| Crystal | Space group | System | Functional | Remark | Result |
|---|---|---|---|---|---|
| NH₂O⁻-induced Si–C bond scission in Si(OSiH₃)(OH)₂–CH₃ (low-k OSG cluster model) in aqueous solution | - | 3 extra explicit H2O, [etchant] = 1 M, associative pathway | LC-ωPBE-D3(BJ)/SMD//B3LYP-D4 | this method missed its lab check; the change with temperature is unreliable; B3LYP-D4 and ωB97M-V disagree, so the saddle may be misplaced | per-bond log10 TST rate (rate in s⁻¹) for 1 M etchant at T = 80 °C -10.4 |
| wurtzite aluminum nitride | P6₃mc, No. 186 | defect pair of a N vacancy and Ge replacing Al, charge +1, spin 1/2, about Cs symmetry, nucleus: Al with 3 N at 1.86 to 1.89 Å, 3.11 Å from the atom with the most spin, mean of 2 alike | HSE06 | the isotropic part lacks core polarization | ²⁷Al principal hyperfine constant Aii (smallest in magnitude) 98.7 MHz; intermediate-magnitude principal component of A(²⁷Al) 101 MHz; largest-magnitude principal value of the ²⁷Al hyperfine tensor 130 MHz |